When Sr2FeH6 in Fm-3m is calculated with GGA-PBEsol, the calculated widest DOS gap near the Fermi level EF is 1.082 eV and the calculated energy gap between occupied and unoccupied states is 1.082 eV.
We ran r²SCAN on ScInAl6N8 in Cm and found that its heat of formation is -1.39 eV atom⁻¹.
We ran LDA on a neutral S vacancy in Ge2SSe in R3m (28-atom cell) and found that its mean outward relaxation of the nearest neighbours around the defect is -0.105 angstrom and its maximum change in position of a host atom is 0.143 angstrom.
When a two-dimensional crystal of Ga6Te3Se2S is calculated with GGA-PBEsol (remark: doubtful: it includes the strain energy of another functional's geometry), the heat of formation is -0.39 eV atom⁻¹.